Simulation summary

monoclinic Lu₂HfSnS₆ (Pm) | r²SCAN+rVV10 | density: 6.16 g/cm³ | cohesive energy: 5.50 eV/atom
Sr26Zn12HfO40 (Cm) | r²SCAN | density: 5.42 g/cm³ | energy above competing phases: 99 meV/atom | cohesive energy: 4.86 eV/atom
rhombohedral AgIn₂₇As₂₇I (R3) | HSEsol | density: 5.76 g/cm³ | energy above competing phases: 50 meV/atom
monoclinic Cd₁₅Zn₁₆InPTe₃₁ (Cm) | HSEsol | density: 5.80 g/cm³